Computed values

Formula	Symmetry	System	Functional	Remark	Defect–dislocation interaction energy at EF = Eg/2 above the VBM, attraction counted as positive, charge +1 at the core and +2 in bulk [eV]	Dislocation binding energy of the defect with charge +2, positive if attractive [eV]	Dislocation binding energy of the defect with charge +1, positive if attractive [eV]	Dislocation binding energy of the defect with charge 0, positive if attractive [eV]
Si	Fd3̄m, No. 227	Te on Si's site at the 30° Shockley partial, Burgers vector 1/6⟨112⟩, line along ⟨110⟩, glide plane (111), core structure: glide set, with its core atoms paired along the line, one defect per 15.4 Å of line	r2SCAN meta-GGA	this method missed its lab check	0.55	0.31	0.59	0.86